First-principles data

Q: What does r²SCAN+D4 give for PaNS (space group P4/nmm)?
A: The volume is 16.2 Å³/atom.

Task: estimate the r²SCAN+rVV10 result for Zn(IO3)2 (zinc iodate) (space group P3).
Answer: energy of formation -0.67 eV/atom

Task: estimate the r²SCAN+rVV10 result for Cs2S2O5 (space group C2/c).
Answer: net moment 0.00 μB/atom

Task: estimate the r²SCAN with independent particles and HSE06's gap, where absorption reaches 1 per μm result for SnF3 (space group I4/mmm) (remark: by direct transitions alone, 2.17 eV above the indirect gap).
Answer: photon energy at which absorption reaches 1 per μm 4.20 eV

Q: What does r²SCAN+rVV10 give for Cs3Zr4Se8 (space group R3m)?
A: The net moment is 0.00 μB/atom.

Task: estimate the r²SCAN result for Ba2PbWO6 (space group R-3).
Answer: density 7.83 g/cm³, energy above competing phases 63 meV/atom and cohesive energy 5.74 eV/atom

Q: What does r²SCAN give for SrPt (space group P63/mmc)?
A: The density is 8.53 g/cm³, the energy above competing phases is -27 meV/atom, the cohesive energy is 4.64 eV/atom and the states at Fermi level is 0.31 per eV per atom.

Q: What does r²SCAN, quasi-harmonic to first order give for YAl2C2 (space group P-3m1)?
A: The mean linear thermal expansion at 300 K by r2SCAN is 7.4 10⁻⁶/K, the mean linear thermal expansion from 300 to 1000 K by r2SCAN is 9.1 10⁻⁶/K, the mean Grüneisen parameter at 300 K by r2SCAN is 1.42 and the thermal pressure coefficient at 300 K by r2SCAN is 3.39 MPa/K.